DFT results

tetragonal Ca₂PtAu in P4/mmm; PBEsol; volume per atom: 21.5 A^3/atom